Simulation summary

DFT-HSE06 run on interstitial H near the interface of orthorhombic Hf0.5Zr0.5O2(100) on amorphous SiO2, 6.4 Å into the amorphous SiO2 from interface 1, bonded to 1 O at charge +1, bonded to 1 Si at charge -1 (remark: one site in one model; a metastable level; the H stays a proton, with its electrons on the stack's own atoms; its depth differs with its charge; this method missed its lab check; includes rebonding) finished: vertical charge transition level (-1 → 0, at the charge--1 geometry) above the valence band edge of orthorhombic Hf0.5Zr0.5O2 = 0.85 eV, ionic relaxation energy in charge state 0 after a vertical transition from charge state -1 = 2.95 eV, mass-weighted structural difference between the equilibrium geometries in charge states 0 and -1 = 11.5 amu^½ Å